With r²SCAN, we obtain for Sc6AgAl2 in No. 136 a scandium 3d occupation number per atom of 1.8, an occupied Sc 3d band center relative to the Fermi level of -1.17 eV, a silver 4d occupation number per atom of 9.7, an occupied Ag 4d band center relative to the Fermi level of -5.57 eV, an aluminum 3p occupation number per atom of 2.8 and an occupied Al 3p band center relative to the Fermi level of -1.95 eV.
With r²SCAN, we obtain for Na3La2(BO3)3 in No. 38 a lanthanum 5d occupation number per atom of 1.1, a lanthanum 5d band centre (filled states only, valence band top at zero) of -2.70 eV, a lanthanum 4f occupation number per atom of 0.2, a lanthanum 4f band centre (filled states only, valence band top at zero) of -1.68 eV, a boron 2p occupation number per atom of 1.0 and a boron 2p band centre (filled states only, valence band top at zero) of -3.90 eV.
With r²SCAN+rVV10, we obtain for La12Co5Rh in No. 12 a rhodium 4d occupation number per atom of 8.3 and an occupied Rh 4d band center relative to the Fermi level of -2.92 eV.
Calculations on KNaSc2Cl8 in P2/m with r²SCAN+rVV10 yield a potassium 3p occupation number per atom of 6.0, a potassium 3p band centre (filled states only, valence band top at zero) of -10.83 eV, a scandium 3d occupation number per atom of 1.5, a chlorine 3p occupation number per atom of 5.5 and a chlorine 3p band centre (filled states only, valence band top at zero) of -1.38 eV.
Calculations on C13H12N4O2S2 in No. 2 with r²SCAN+rVV10 yield a carbon 2p occupation number per atom of 2.7, a carbon 2p band centre (filled states only, valence band top at zero) of -5.21 eV, a hydrogen 1s occupation number per atom of 0.7, a hydrogen 1s band centre (filled states only, valence band top at zero) of -5.50 eV, an oxygen 2p occupation number per atom of 4.1 and an oxygen 2p band centre (filled states only, valence band top at zero) of -5.22 eV.
Calculations on La3AuZn3 in No. 44 with r²SCAN yield a zinc 3d occupation number per atom of 9.9 and an occupied Zn 3d band center relative to the Fermi level of -7.30 eV.
Calculations on Zr4Ti3 in No. 176 with r²SCAN yield a zirconium 4d occupation number per atom of 3.2, an occupied Zr 4d band center relative to the Fermi level of -1.53 eV, a titanium 3d occupation number per atom of 2.8 and an occupied Ti 3d band center relative to the Fermi level of -1.28 eV.
Calculations on Sb7O5F11 in C2 with r²SCAN yield a fluorine 2p occupation number per atom of 5.6 and a fluorine 2p band centre (filled states only, valence band top at zero) of -3.50 eV.
Calculations on C10H5BrF6O3S in No. 2 with r²SCAN+rVV10 yield a sulfur 3p occupation number per atom of 1.4, a sulfur 3p band centre (filled states only, valence band top at zero) of -7.45 eV, a bromine 4p occupation number per atom of 5.0, a bromine 4p band centre (filled states only, valence band top at zero) of -2.03 eV, a fluorine 2p occupation number per atom of 5.0 and a fluorine 2p band centre (filled states only, valence band top at zero) of -6.29 eV.
Calculations on YNi5P2 in Immm with r²SCAN yield an yttrium 4d occupation number per atom of 2.3, an occupied Y 4d band center relative to the Fermi level of -3.18 eV, a nickel 3d occupation number per atom of 8.8, an occupied Ni 3d band center relative to the Fermi level of -2.29 eV, a phosphorus 3p occupation number per atom of 3.8 and an occupied P 3p band center relative to the Fermi level of -5.47 eV.
With r²SCAN, we obtain for CrIr2Al8 in Immm a chromium 3d occupation number per atom of 5.5, an occupied Cr 3d band center relative to the Fermi level of -1.86 eV, an iridium 5d occupation number per atom of 8.2, an occupied Ir 5d band center relative to the Fermi level of -3.85 eV, an aluminum 3p occupation number per atom of 2.1 and an occupied Al 3p band center relative to the Fermi level of -4.59 eV.
With r²SCAN+rVV10, we obtain for Cd3(CO3)(SeO3)(OH)2 in No. 62 a cadmium 4d occupation number per atom of 10, a cadmium 4d band centre (filled states only, valence band top at zero) of -6.06 eV, a hydrogen 1s occupation number per atom of 0.3, a hydrogen 1s band centre (filled states only, valence band top at zero) of -5.45 eV, a carbon 2p occupation number per atom of 1.4 and a carbon 2p band centre (filled states only, valence band top at zero) of -6.06 eV.
Calculations on TiVMoRh in No. 99 with r²SCAN yield a rhodium 4d occupation number per atom of 8.3 and an occupied Rh 4d band center relative to the Fermi level of -3.42 eV.
With r²SCAN, we obtain for KPtNpS3 in Cmcm a potassium 3p occupation number per atom of 6.0, an occupied K 3p band center relative to the Fermi level of -13.97 eV, a platinum 5d occupation number per atom of 8.7, an occupied Pt 5d band center relative to the Fermi level of -3.21 eV, a neptunium 6d occupation number per atom of 2.5 and a neptunium 5f occupation number per atom of 4.0.
With r²SCAN, we obtain for Y3N2S in No. 194 an yttrium 4d occupation number per atom of 1.6, an occupied Y 4d band center relative to the Fermi level of -3.63 eV, a nitrogen 2p occupation number per atom of 4.2, an occupied N 2p band center relative to the Fermi level of -3.76 eV, a sulfur 3p occupation number per atom of 4.7 and an occupied S 3p band center relative to the Fermi level of -4.72 eV.
With r²SCAN+rVV10, we obtain for BiAlS2 in P3m1 a bismuth 6s occupation number per atom of 1.9, an occupied Bi 6s band center relative to the Fermi level of -11.00 eV, a bismuth 6p occupation number per atom of 2.7, an occupied Bi 6p band center relative to the Fermi level of -3.26 eV, an aluminum 3p occupation number per atom of 1.7 and a sulfur 3p occupation number per atom of 4.7.
With r²SCAN+rVV10, we obtain for La2YScTe4 in No. 10 a tellurium 5s occupation number per atom of 1.6, an occupied Te 5s band center relative to the Fermi level of -12.58 eV, a tellurium 5p occupation number per atom of 4.5 and an occupied Te 5p band center relative to the Fermi level of -4.31 eV.
Calculations on MgGa2TiO6 in No. 146 with r²SCAN yield an oxygen 2p occupation number per atom of 5.0 and an oxygen 2p band centre (filled states only, valence band top at zero) of -2.06 eV.
Calculations on face-centered cubic elemental tin with r²SCAN yield a tin 5s occupation number per atom of 1.7, an occupied Sn 5s band center relative to the Fermi level of -6.49 eV, a tin 5p occupation number per atom of 2.2 and an occupied Sn 5p band center relative to the Fermi level of -3.42 eV.
With r²SCAN+rVV10, we obtain for Y4AuTe3 in Cmmm a tellurium 5p occupation number per atom of 4.6 and an occupied Te 5p band center relative to the Fermi level of -4.07 eV.
Calculations on BaSr2Au2 in No. 11 with r²SCAN yield a barium 5p occupation number per atom of 6.0, an occupied Ba 5p band center relative to the Fermi level of -14.45 eV, a gold 5d occupation number per atom of 9.9 and an occupied Au 5d band center relative to the Fermi level of -4.74 eV.
Calculations on Ca3Au4 in No. 148 with r²SCAN yield a gold 5d occupation number per atom of 9.8 and an occupied Au 5d band center relative to the Fermi level of -4.72 eV.
Calculations on CsNa3PbO4 in No. 2 with r²SCAN yield an oxygen 2p occupation number per atom of 5.1 and an oxygen 2p band centre (filled states only, valence band top at zero) of -0.77 eV.
With r²SCAN+U, we obtain for AgCr(PO4)2 in No. 2 an oxygen 2p occupation number per atom of 4.9 and an occupied O 2p band center relative to the Fermi level of -3.49 eV.